Computed values

the product complex of the gas-phase ligand exchange VOCl3 + Al(N(CH3)2)3 → VO(N(CH3)2)Cl2 + Al(N(CH3)2)2Cl, singlet by ωB97X-D3(BJ) -> V-Cl distance (bond that the reaction breaks) 4.63 Å, V-Cl Mayer bond order (bond that the reaction breaks) 0.00, Al-N distance (bond that the reaction breaks) 1.93 Å, Al-N Mayer bond order (bond that the reaction breaks) 0.62, V-N distance (bond that the reaction forms) 2.07 Å, V-N Mayer bond order (bond that the reaction forms) 0.67